Simulation summary

Q: What does r2SCAN molecular dynamics give for a recoiling Si atom in Si (silicon) (No. 227) (bonded to 4 Si, 144-atom cell at 0 K, kicked along [0.77 -1 0.16], 43° from pointing at a bonded neighbour, on a line that passes 0.7 Å from the Si atom 3.8 Å ahead, one trajectory after a recoil of 14.3 eV)?
A: The potential energy relative to the perfect crystal at 3.42 fs is 0.72 eV, the potential energy relative to the perfect crystal at 5.77 fs is 1.87 eV, the potential energy relative to the perfect crystal at 8.25 fs is 3.24 eV, the potential energy relative to the perfect crystal at 10.9 fs is 4.26 eV, the potential energy relative to the perfect crystal at 16.7 fs is 4.44 eV and the potential energy relative to the perfect crystal at 24.54 fs is 6.04 eV.